{"formula": "Ti₅CrRh₄", "sg": "P4/mmm", "xc": "PBEsol", "energy of formation [eV/atom]": -0.64}
{"formula": "Ba₂Sr₄Bi₃O₂", "sg": "I4/mmm", "xc": "HSE06", "remark": "doubtful: it includes the strain energy of another functional's geometry", "energy of formation [eV/atom]": -1.63}
{"formula": "Sn₃Ge₂S₅Se₅", "sg": "P1", "xc": "optB88-vdW", "calculated widest gap near the Fermi level [eV]": 0.286, "calculated gap between filled and empty levels [eV]": 0.286}
{"formula": "Mn₂IrAl", "sg": "F4̄3m", "xc": "r²SCAN+rVV10", "net moment [μB/atom]": 2.00}
{"formula": "Ba₂CdP₂", "sg": "Cmc2₁", "xc": "r2SCAN", "mean electron mass [m_e]": 0.23}
{"formula": "Ti₃RhCo₂Ir₆", "sg": "P2/m", "xc": "PBEsol", "calculated band gap [eV]": 0.00}
{"formula": "ordered In₀.₅Al₀.₅S(100) slab", "sg": "C2", "case": "15.0 Å film", "xc": "optB88-vdW", "remark": "doubtful: it includes the strain energy of another functional's geometry", "surface energy [J/m2]": 0.27}
{"formula": "HfNb2Sn", "sg": "P21/m", "case": "(010) surface, 7.2 Å film", "xc": "SCAN+rVV10", "calculated band gap [eV]": 0.00}
{"formula": "Ba₂TaRuO₆", "sg": "Cmmm", "case": "substitutional F on the O site (next to 2 Ru), 1 in 18", "xc": "HSE06", "substitution energy [eV]": -1.19}
{"formula": "pyrite-type FeTe₂", "xc": "HISS", "calculated smallest direct gap [eV]": 1.592}
{"formula": "CrPtNi₃", "sg": "C2/m", "xc": "PBEsol", "density of states within about 0.2 eV of the Fermi level [states/eV per atom]": 1.495}
{"formula": "CoAlF₆(101̄0) slab", "sg": "R3̄", "case": "4.3 Å film", "xc": "r²SCAN+rVV10", "remark": "doubtful: the cells may differ in a second way, such as a distortion that only some of them made, so their differences needn't come from the stated change", "calculated band gap [eV]": 0.87}